Formula, Space group, Case, Theory, Remark, Result
rhombohedral Br6 Pd1 Pt1, "R-3, rhombohedral", lattice fixed to that of NiPtBr6, r2SCAN, "doubtful: a missing or small moment may come from starting with too little spin, or none; without LO-TO splitting", top zone-centre optical mode 210 cm⁻¹
K4Cu3Ag, Pmm2, -, BEEF-vdW, -, E_f 0.15 eV/atom
monoclinic Ag1 Pd1 Zn3, "C2/c, monoclinic", under an applied pressure of 7.5 GPa, r2SCAN-L, -, theoretical band gap 0.00 eV
trigonal C3 Si2 Ti1, "P3m1, trigonal", under an applied pressure of 10 GPa, GW (G0W0@PBEsol), -, theoretical band gap 1.70 eV